Calculated properties

compound	space group	theory	formation energy [eV per atom]
CsCuSnS3	P2221	r2SCAN+rVV10	-0.76
orthorhombic CaGa₂O₄ (calcium gallium oxide)	Pna2₁	DFT-HSE06	-2.32